Calculated properties

hexagonal SiC (4H, P6₃mc) with 3.0×10²¹ Be atoms/cm³ occupying 6.25% of the C positions, r2SCAN cell dimensions of the dopant-free crystal, periodic neutral dopants, k site 4-fold coordinated by Si, local point group 3m, spin-orbit effects excluded / r²SCAN (remark: not checked against measurements; another form is close in energy, and other methods may prefer it; the valence band edge is ill-defined) / computed center energy of the second-lowest majority-spin in-gap band relative to E_v 0.86 eV / computed E_min − E_VBM of the second-lowest majority-spin impurity band in the gap 0.41 eV / computed E_top − E_VBM of the second-lowest majority-spin impurity band in the gap 2.05 eV / filling of the second-lowest spin-majority impurity band within the gap 81 % / second-lowest majority-spin in-gap impurity-band weight on Be 29 % / projection of the second-lowest majority-spin in-gap impurity band onto the atoms adjacent to Be 31 %
MgZnO2, Pmc2₁ phase, with 6.25% of Mg replaced by Mo (1.3 × 10^21 cm^-3), ordered alloy, periodic array of neutral dopants, at the undoped r2SCAN lattice, site symmetry 1, no spin-orbit coupling / HSE06 on r²SCAN geometries (remark: not checked against measurements; another form is close in energy, and other methods may prefer it) / computed center energy of the second-lowest majority-spin in-gap band relative to E_v 2.97 eV / computed E_min − E_VBM of the second-lowest majority-spin impurity band in the gap 2.94 eV / computed E_top − E_VBM of the second-lowest majority-spin impurity band in the gap 2.98 eV / filling of the second-lowest spin-majority impurity band within the gap 100 % / second-lowest majority-spin in-gap impurity-band weight on Mo 70 % / projection of the second-lowest majority-spin in-gap impurity band onto the atoms adjacent to Mo 22 %